Computed values

| formula | space group | case | theory | remark | result | experimental value |
|---|---|---|---|---|---|---|
| Mg7ZnS8 | Cmmm | - | HSE03 | - | computed band gap 2.75 eV | - |
| SnGeO₄ | Cmmm | +2.25% shear strain between [010] and [001] | rigid-ion Morse (force field) | - | E(ε) − E(0) 1.499 meV per atom; τ 2.011 GPa | - |
| B2 MgSc | Pm-3m | +2% uniaxial strain along [110] | PBEsol | - | electronic density of states near the Fermi level (within about 0.2 eV) 1.249 states/eV per atom; average Fermi velocity 2.954 10⁵ m/s; E(ε) − E(0) 1.825 meV per atom; tension-positive uniaxial stress 1.391 GPa | - |
| corundum-type indium(III) oxide | - | - | HSE06@PBE | - | computed band gap 2.65 eV | band gap = 3.0 eV (corundum type, approximate) |
| TiO₂ (titanium dioxide) | P4₂/nmc | at 8 GPa | r2SCAN | - | computed band gap 2.86 eV | TiO2 (phase not stated) at ambient pressure: band gap = 3.0 eV (bulk) |
| B2 nickel monoaluminide | Pm-3m | - | PBE | - | bulk modulus B_0 159 GPa | bulk modulus = 166 GPa |
| γ-copper(I) bromide | - | +2% uniaxial strain along [111], other dimensions held | optB86b-vdW | - | E(ε) − E(0) 1.880 meV per atom; tension-positive uniaxial stress 1.349 GPa | - |
| Zn₂Ta₂VO₈ | C2/c | - | r2SCAN | - | largest atomic spin magnetic moment 2.560 μ_B | - |
| Mo2SeTe3 | P3m1 | +0.5% biaxial strain in the (0001) plane | rev-vdW-DF2 | - | perpendicular strain ε_⊥ along the (0001) normal -0.225 % | - |
| Sn₂CGe | P-4m2 | - | PW91+SOC | - | Fermi-level density of states 0.114 states/eV per atom | - |
| MnSe (manganese selenide) | P6₃/mmc | at 16 GPa | PBEsol | not the ground state; doubtful | length of lattice vector c 5.837 Å | MnSe (NiAs type, P63/mmc) at ambient pressure: a = 3.87, c = 6.3 Å (powder, 4.2 K, neutron diffraction) |
| Ni₃Sn₄ | C2/m | at 3 GPa | LDA | - | electronic density of states near the Fermi level (within about 0.2 eV) 0.383 states/eV per atom | - |